DFT results

* orthorhombic GaMg2PN4 in #31, point defect Co_Mg: r2SCAN with HSE06 band edges N_unpaired (q = +1) 4, N_unpaired (q = 0) 3, N_unpaired (q = -1) 2
* L21 GaPd2Sc, isolated Ba solute atom: DFT-r2SCAN (remark: it replaces Sc) volume change of the host lattice 22.6 Å³ per solute atom
* orthorhombic ZnMgSe2 in #26, point defect Al_Mg, in the growth limit that most favours this defect: r2SCAN+rVV10 with HSE06 band edges midgap formation energy -0.36 eV
* tetragonal In3BiTe2 in #139: r2SCAN+rVV10 average volume per atom 30 Å³/atom